the Co5IrSc6 (010) surface (Cmmm) (19.7 Å thin film) was studied in r2SCAN, where its net magnetization equals 0.16 μ_B/atom. the Co4CuPt2 (11-20) surface (R-3m) (3.9 Å thin film) was studied in optB88-vdW, where its net magnetization equals 1.16 μ_B/atom. A (100)-oriented film of Cu5NiPt4 (thickness: approx. 13 Å, indexing: ordered cell, substitution: Ru for outermost Cu) was studied in HSE06, where its net magnetization equals 0.48 μ_B/atom. the CoFe4Ga2 (0001) surface (R-3m) (5.8 Å thin film) was studied in PBEsol, where its net magnetization equals 1.61 μ_B/atom. the CoTi4Zr (101) surface (P4/mmm) (11.4 Å thin film) was studied in PBEsol, where its net magnetization equals 0.00 μ_B/atom. A (100)-oriented film of LaRhSb2 (thickness: approx. 13 Å, indexing: ordered cell, substitution: Ce for outermost La) was studied in PBEsol, where its net magnetization equals 0.05 μ_B/atom. the C2CoPu (010) surface (Amm2) (9.0 Å thin film) was studied in rVV10 (remark: doubtful), where its net magnetization equals 1.24 μ_B/atom. the Ag2Al2Co (100) surface (I4mm) (11.8 Å thin film) was studied in vdW-DF2, where its net magnetization equals 0.08 μ_B/atom. A (110)-oriented film of GdPtSi (t ≈ 7 Å, outermost Pt atoms replaced with Ni) was studied in PBEsol, where its net magnetization equals 2.38 μ_B/atom. The (100) surface of MnBiS2Br (C2/m) (18.7 Å film) was studied in HSE06 (remark: not the ground state), where its net magnetization equals 1.00 μ_B/atom. A (0001)-oriented film of HfNb2Ta2 (thickness: approx. 10 Å, indexing: ordered cell, substitution: Ti for outermost Ta) was studied in rev-vdW-DF2, where its net magnetization equals 0.14 μ_B/atom. the Fe5Mn3 (11-20) surface (R-3m) (4.8 Å thin film) was studied in r2SCAN (remark: doubtful: the cells may be in different spin or electronic states, so their differences needn't come from the stated change), where its net magnetization equals 2.59 μ_B/atom.